First-principles data

Compound	Case	Theory	Remark	Short lattice constant of the pseudocubic cell [Å]	Intermediate pseudo-cubic cell parameter [Å]	Longest pseudocubic lattice parameter [Å]
monoclinic HfO2 (P21/c) with compensating vacancies on 3.12% of the O sites and 12.5 cat.% La successively filling adjacent cation planes perpendicular to the b axis of the polar phase	Hf28La4O62 supercell, zero stress	LDA	not checked against measurements	5.129	5.168	5.253
magnesium and tungsten co-doped ZrO2, antipolar orthorhombic phase (Pbca), at 3.12% and 3.12% of cation sites, respectively	fully relaxed, single Zr30MgWO64 SQS	r²SCAN	not checked against measurements	5.036	5.091	5.257
antipolar orthorhombic Hf0.5Zr0.5O2 (Pbca) with 3.12% of the cations replaced by Y and 1.56% of the anions by H	fully relaxed, single Zr16Hf15YO63H SQS	GGA-PBEsol	not checked against measurements	5.014	5.069	5.236
antipolar orthorhombic (Pbca) ZrO2 with Sc on 12.5% of the cation sites and Mo on 6.25% of the cation sites	stress-free, one quasi-random Zr26Sc4Mo2O64 cell	LDA	not checked against measurements	4.966	5.012	5.190
Gd-doped antipolar orthorhombic Pbca Hf0.75Zr0.25O2 with 12.5% Gd on the cation sites and 3.12% charge-compensating O vacancies on the O sites	fully relaxed, single Hf21Zr7Gd4O62 SQS	r²SCAN	not checked against measurements	5.074	5.140	5.274
Sr-doped polar orthorhombic Hf0.5Zr0.5O2 (Pca2₁) with Sr on 3.12% of cation sites and charge-compensating vacancies on 1.56% of O sites	-1% biaxial strain relative to the polar phase's (001) plane, lowest-energy orientation for this phase, one Zr16Hf15SrO63 SQS cell	LDA	not checked against measurements	4.953	5.074	5.155
non-polar orthorhombic (Pbcn) HfO2 with Si on 3.12% of the cation sites and Ce on 3.12% of the cation sites	stress-free, one quasi-random Hf30SiCeO64 cell	r2SCAN+rVV10	not checked against measurements	4.908	5.181	5.674
antipolar orthorhombic (Pbca) ZrO2 with N on 1.56% of the anion sites and F on 1.56% of the anion sites	Zr32O62NF supercell, zero stress	r²SCAN	not checked against measurements	5.051	5.107	5.270
Hf0.25Zr0.75O2:Mg (3.12 cat%) in the monoclinic P21/c phase with compensating V_O on 1.56% of sites	fully relaxed, single Zr24Hf7MgO63 SQS	r²SCAN	not checked against measurements	5.149	5.205	5.319
antipolar orthorhombic (Pbca) HfO2 with N on 3.12% of the anion sites and compensating vacancies on 1.56% of the O sites	clamped to the polar phase's (111) plane at 0% biaxial strain, in its own lowest orientation, Hf32O61N2 cell	r2SCAN+rVV10	not checked against measurements	5.000	5.074	5.219
P42/nmc-phase Hf0.25Zr0.75O2 whose cation sites are 12.5% Al and whose O sites are 3.12% vacant, the vacancies compensating the dopant	fully relaxed, single Zr21Hf7Al4O62 SQS	GGA-PBEsol	not checked against measurements; the tetragonal cell is distorted, and is tetragonal only on average	5.032	5.062	5.132
m-phase HfO2 (P21/c) containing yttrium at 6.25% and tungsten at 3.12% of all cations	fully relaxed, single Hf29Y2WO64 SQS	r2SCAN+rVV10	not checked against measurements	5.103	5.197	5.270